DFT results

isolated neutral Na–Mg atom pair, lowest electronic state found, spin-unrestricted; scalar-relativistic Hartree-Fock (remark: unlike r2SCAN's); N↑ − N↓ at 0.125 Å separation: 3
isolated neutral La–Bi atom pair, lowest electronic state found, spin-unrestricted; scalar-relativistic CCSD(T) (remark: unlike r2SCAN's); N↑ − N↓ at 0.7 Å separation: 4
isolated neutral Na–Kr atom pair, lowest electronic state found, spin-unrestricted; scalar-relativistic LDA (remark: unlike r2SCAN's); N↑ − N↓ at 0.3 Å separation: 1
an isolated pair of neutral Cu and As atoms, lowest electronic state found, spin-unrestricted; scalar-relativistic r²SCAN; N↑ − N↓ at 0.25 Å separation: 0.00; N↑ − N↓ at 0.3 Å separation: 0.00; N↑ − N↓ at 0.35 Å separation: 2; N↑ − N↓ at 0.4 Å separation: 2; N↑ − N↓ at 0.45 Å separation: 4; N↑ − N↓ at 0.5 Å separation: 0.00
isolated neutral Ir–Hg atom pair, lowest electronic state found, spin-unrestricted; scalar-relativistic ωB97M-V (remark: unlike r2SCAN's); N↑ − N↓ at 2.2 Å separation: 1
isolated neutral C–I atom pair, lowest electronic state found, spin-unrestricted; scalar-relativistic Hartree-Fock (remark: the basis may hold a barely bound electron too tightly; unlike r2SCAN's); N↑ − N↓ at 0.15 Å separation: 3
isolated neutral Si–Ca atom pair, lowest electronic state found, spin-unrestricted; scalar-relativistic r²SCAN; N↑ − N↓ at 1 Å separation: 0.00; N↑ − N↓ at 1.1 Å separation: 0.00; N↑ − N↓ at 1.2 Å separation: 0.00; N↑ − N↓ at 1.3 Å separation: 0.00; N↑ − N↓ at 1.4 Å separation: 0.00; N↑ − N↓ at 1.5 Å separation: 0.00
isolated neutral K–Fe atom pair, lowest electronic state found, spin-unrestricted; scalar-relativistic r²SCAN; N↑ − N↓ at 0.5 Å separation: 1; N↑ − N↓ at 0.6 Å separation: 1; N↑ − N↓ at 0.7 Å separation: 1; N↑ − N↓ at 0.8 Å separation: 1; N↑ − N↓ at 0.9 Å separation: 1; N↑ − N↓ at 1 Å separation: 1
isolated neutral S–Sb atom pair, lowest electronic state found, spin-unrestricted; scalar-relativistic r²SCAN; N↑ − N↓ at 0.6 Å separation: 1; N↑ − N↓ at 0.7 Å separation: 1; N↑ − N↓ at 0.8 Å separation: 1; N↑ − N↓ at 0.9 Å separation: 1; N↑ − N↓ at 1 Å separation: 1; N↑ − N↓ at 1.1 Å separation: 1
isolated neutral O–W atom pair, lowest electronic state found, spin-unrestricted; scalar-relativistic LDA (remark: unlike r2SCAN's); N↑ − N↓ at 1 Å separation: 2; N↑ − N↓ at 1.1 Å separation: 2; N↑ − N↓ at 1.2 Å separation: 2; N↑ − N↓ at 1.3 Å separation: 2; N↑ − N↓ at 1.4 Å separation: 2; N↑ − N↓ at 1.5 Å separation: 2
isolated neutral Cr–Nb atom pair, lowest electronic state found, spin-unrestricted; scalar-relativistic r²SCAN; N↑ − N↓ at 1.2 Å separation: 1; N↑ − N↓ at 1.3 Å separation: 1; N↑ − N↓ at 1.4 Å separation: 1; N↑ − N↓ at 1.5 Å separation: 1; N↑ − N↓ at 1.6 Å separation: 1
isolated neutral Li–Nb atom pair, lowest electronic state found, spin-unrestricted; scalar-relativistic r²SCAN; N↑ − N↓ at 1.4 Å separation: 2; N↑ − N↓ at 1.5 Å separation: 6; N↑ − N↓ at 1.6 Å separation: 6; N↑ − N↓ at 1.8 Å separation: 6; N↑ − N↓ at 2 Å separation: 6; N↑ − N↓ at 2.2 Å separation: 6
isolated neutral O–Xe atom pair, lowest electronic state found, spin-unrestricted; scalar-relativistic LDA (remark: unlike r2SCAN's); N↑ − N↓ at 2.2 Å separation: 0.00
isolated neutral P–Xe atom pair, lowest electronic state found, spin-unrestricted; scalar-relativistic r²SCAN; N↑ − N↓ at 1.2 Å separation: 1; N↑ − N↓ at 1.3 Å separation: 1; N↑ − N↓ at 1.4 Å separation: 1; N↑ − N↓ at 1.5 Å separation: 1; N↑ − N↓ at 1.6 Å separation: 1; N↑ − N↓ at 1.8 Å separation: 1
an isolated pair of neutral Mg and Cu atoms, lowest electronic state found, spin-unrestricted; scalar-relativistic r²SCAN; N↑ − N↓ at 0.15 Å separation: 1; N↑ − N↓ at 0.2 Å separation: 1; N↑ − N↓ at 0.25 Å separation: 1; N↑ − N↓ at 0.3 Å separation: 1; N↑ − N↓ at 0.35 Å separation: 1; N↑ − N↓ at 0.4 Å separation: 1
isolated neutral Cs–La atom pair, lowest electronic state found, spin-unrestricted; scalar-relativistic PBE0 (remark: unlike r2SCAN's); N↑ − N↓ at 0.35 Å separation: 2; N↑ − N↓ at 0.45 Å separation: 0.00; N↑ − N↓ at 0.7 Å separation: 2; N↑ − N↓ at 1.3 Å separation: 2; N↑ − N↓ at 1.4 Å separation: 6; N↑ − N↓ at 1.6 Å separation: 2
isolated neutral Cl–Se atom pair, lowest electronic state found, spin-unrestricted; scalar-relativistic r²SCAN; N↑ − N↓ at 0.2 Å separation: 3; N↑ − N↓ at 0.25 Å separation: 3; N↑ − N↓ at 0.3 Å separation: 3; N↑ − N↓ at 0.35 Å separation: 3; N↑ − N↓ at 0.4 Å separation: 3; N↑ − N↓ at 0.45 Å separation: 3
isolated neutral Ru–Sn atom pair, lowest electronic state found, spin-unrestricted; scalar-relativistic LDA (remark: unlike r2SCAN's); N↑ − N↓ at 0.45 Å separation: 2; N↑ − N↓ at 0.6 Å separation: 0.00; N↑ − N↓ at 1.1 Å separation: 0.00; N↑ − N↓ at 1.2 Å separation: 0.00
isolated neutral Al–Pd atom pair, lowest electronic state found, spin-unrestricted; scalar-relativistic ωB97M-V (remark: unlike r2SCAN's); N↑ − N↓ at 0.35 Å separation: 1; N↑ − N↓ at 0.7 Å separation: 1
isolated neutral Mg–Si atom pair, lowest electronic state found, spin-unrestricted; scalar-relativistic r²SCAN; N↑ − N↓ at 0.6 Å separation: 0.00; N↑ − N↓ at 0.7 Å separation: 0.00; N↑ − N↓ at 0.8 Å separation: 2; N↑ − N↓ at 0.9 Å separation: 2; N↑ − N↓ at 1 Å separation: 2; N↑ − N↓ at 1.1 Å separation: 2
isolated neutral Se–Nb atom pair, lowest electronic state found, spin-unrestricted; scalar-relativistic ωB97M-V (remark: unlike r2SCAN's); N↑ − N↓ at 1.2 Å separation: 1
isolated neutral Ge–Ba atom pair, lowest electronic state found, spin-unrestricted; scalar-relativistic CCSD(T) (remark: unlike r2SCAN's); N↑ − N↓ at 0.45 Å separation: 2; N↑ − N↓ at 2.4 Å separation: 0.00; N↑ − N↓ at 2.6 Å separation: 4
isolated neutral Hf–Ir atom pair, lowest electronic state found, spin-unrestricted; scalar-relativistic ωB97M-V (remark: unlike r2SCAN's); N↑ − N↓ at 0.6 Å separation: 3; N↑ − N↓ at 0.9 Å separation: 1
isolated neutral Fe–Ta atom pair, lowest electronic state found, spin-unrestricted; scalar-relativistic r²SCAN; N↑ − N↓ at 1.3 Å separation: 1; N↑ − N↓ at 1.4 Å separation: 1; N↑ − N↓ at 1.5 Å separation: 1; N↑ − N↓ at 1.6 Å separation: 1